Simulation summary

F2 Mn1 O1 (P2$_1$/c) was studied in hybrid DFT (HSE06) (remark: doubtful), where its calculated energy gap equals 1.00 eV.
Cu3 Mn1 O4 (Fmmm) was studied in DFT (r2SCAN), where its calculated energy gap equals 0.00 eV.
Within HSE12s, Ag1 Hf1 Zn1 (P-62m) is found to have a calculated energy gap of 0.00 eV.
A (100)-oriented surface of Ce2 Mg1 Ni2 (P4/mbm) (11.2 Å thick) was studied in DFT (r2SCAN) (remark: doubtful: the cell isn't fully relaxed), where its calculated energy gap equals 0.00 eV.
Within DFT (PBEsol), Cr2 Mn1 Ti5 Zr4 (Amm2) is found to have a calculated energy gap of 0.00 eV.
The (100) surface of YRu2CP (Cmcm) (5.6 Å film) was studied in HSE03, where its calculated energy gap equals 0.00 eV.
Within DFT (LDA), a (111)-oriented surface of In2 O1 Sc6 (Fm-3m) (15.4 Å thick) is found to have a calculated energy gap of 0.00 eV.
The (101) surface of Zr4CoAg (P4/mcc) (4.1 Å film) was studied in DFT (PBEsol), where its calculated energy gap equals 0.00 eV.
Within DFT (r2SCAN), LaAg3Al (I4mm) is found to have a calculated energy gap of 0.00 eV.
A (100)-oriented surface of Ag1 Mg6 Rh1 (I4/mmm) (6.8 Å thick) was studied in hybrid DFT (HSE06), where its calculated energy gap equals 0.00 eV.
A (100)-oriented surface of N1 S1 Zr4 (I4$_1$md) (7.9 Å thick) was studied in DFT (r2SCAN), where its calculated energy gap equals 0.00 eV.
Within HSE06+D3(BJ), a nanosheet of Hf1 Se1 Te1 (Pm) (1 monolayer) (remark: doubtful) is found to have a calculated energy gap of 0.34 eV.
Within hybrid DFT (HSE06), Cl1 Nd1 Te1 (P4/nmm) (remark: doubtful) is found to have a calculated energy gap of 1.01 eV.
A (001)-oriented surface of B1 PuSb (15.3 Å thick) was studied in mTASK, where its calculated energy gap equals 0.00 eV.
Li3 S3 Se1 V1 (R3m) was studied in HSEsol, where its calculated energy gap equals 2.79 eV.
A (010)-oriented surface of ordered In$_{0.8}$Ga$_{0.2}$P$_{0.2}$As$_{0.8}$ (Cm) (6.3 Å thick) was studied in HISS, where its calculated energy gap equals 1.19 eV.